{"compound": "TS3, acid (H3O⁺) hydrolysis of the Si-O bond of Si(OH)2F-OSi(OH)3 (SiO2 cluster), aq.", "system": "6 further explicit waters, etchant at 1 mol/L, associative path; at this point: Si-O breaks", "method": "B3LYP-D4/C-PCM", "internuclear distance of the scissile Si–O bond to the leaving group [Å]": 2.576, "magnitude of the imaginary vibrational frequency [cm⁻¹]": 72}
{"compound": "Ti2CN", "space_group": "I4_1/amd, tetragonal", "system": "Mn diffusing by the vacancy mechanism, ordered compound, not a random alloy, X_Ti–V_Ti pair (X = migrating atom)", "method": "optB86b-vdW on r2SCAN geometries", "remark": "the same calculation in r2SCAN missed its lab check", "activation energy of diffusion at a fixed vacancy concentration [eV]": 3.68}
{"compound": "initially bare Ir(100), after adsorbing 13.6 S per nm²", "system": "reaction S(g) → S(surface), 1.18 nm² cell", "method": "RPBE//r2SCAN+rVV10", "remark": "r2SCAN+rVV10 missed its lab check; a rebuilt layer, which a real surface needn't reach", "mean energy of reaction for building up this coverage from zero [eV]": -3.70}
{"compound": "β-Ga2O3", "system": "defect pair of Ga-site Ca and Ga-site Al, charge 0, spin 1/2, on the Ga site with 6 O at a mean 2.00 Å and the Ga site with 6 O at a mean 2.00 Å, about C1 symmetry, nucleus: O with 1 Ga at 1.92 Å, 1 Al at 1.96 Å and 1 Ca at 2.32 Å, with the most spin", "method": "r2SCAN on HSE06 geometries", "e²qQ/h for ¹⁷O [MHz]": -11.1, "Voronoi spin population of the atom [electrons]": 0.693}